DFT results

Y substituted at the Ta position in non-crystalline TaN, mean value over the sites sampled
functional: r²SCAN
remark: not checked against measurements; a learned potential made the glass
substitution energy relative to bulk Y and bulk Ta: -0.48 eV

Ge in place of one Al atom 2.2 Å below the Al/Rh-terminated RhAl(110) surface
functional: rev-vdW-DF2
remark: this method missed its lab check on pure metals
substitution energy of Ge for Al relative to bulk Ge and bulk Al: 1.27 eV
segregation energy ΔE_seg referenced to a like site 4.3 Å beneath the surface (negative values favour this site): -0.29 eV

Al substituted at the Hf position in non-crystalline Hf41Si11N48, mean value over the sites sampled
functional: r²SCAN
remark: not checked against measurements; a learned potential made the glass
substitution energy relative to bulk Al and bulk Hf: 1.81 eV

Ag in place of one Si atom in the top plane of the Si-terminated TaSi2(10-12) surface
functional: BEEF-vdW on rescaled rev-vdW-DF2 geometries
remark: the same calculation in rev-vdW-DF2 missed its lab check on pure metals
substitution energy of Ag for Si relative to bulk Ag and bulk Si: 1.40 eV
segregation energy ΔE_seg referenced to a like site 4.2 Å beneath the surface (negative values favour this site): -1.15 eV

Si in place of one Rh atom 1.8 Å below the Rh(100) surface
functional: RPBE on rescaled rev-vdW-DF2 geometries
remark: the same calculation in rev-vdW-DF2 missed its lab check on pure metals
substitution energy of Si for Rh relative to bulk Si and bulk Rh: -1.45 eV
segregation energy ΔE_seg referenced to a like site 3.7 Å beneath the surface (negative values favour this site): -0.33 eV

one C-for-Al substitution 5.3 Å deep in Al3Ta(110) with Al termination, C shifts off the site during geometry optimization
functional: RPBE on rescaled rev-vdW-DF2 geometries
remark: the same calculation in rev-vdW-DF2 missed its lab check on pure metals
ΔEf(C_Al) vs. CH4(g) − 2 H2(g) and solid Al: 4.10 eV

O in place of one Rh atom 0.5 Å below the Si-terminated MnP-type RhSi(011) surface, axes b < a < c, O relaxes off the site
functional: rev-vdW-DF2
remark: this method missed its lab check on pure metals
reaction energy for substituting O for Rh, consuming H2O(g) and releasing H2(g) and Rh(s): 1.26 eV
segregation energy ΔE_seg referenced to a like site 3.3 Å beneath the surface (negative values favour this site): -1.13 eV

As in place of one Si atom 0.5 Å below the Si-terminated tetragonal MoSi2(112) surface
functional: r2SCAN+rVV10 on rescaled rev-vdW-DF2 geometries
remark: the same calculation in rev-vdW-DF2 missed its lab check on pure metals
ΔE_sub (As from AsH3(g) − 3/2 H2(g), Si to Si(s)): -0.96 eV
segregation energy ΔE_seg referenced to a like site 4.4 Å beneath the surface (negative values favour this site): -1.00 eV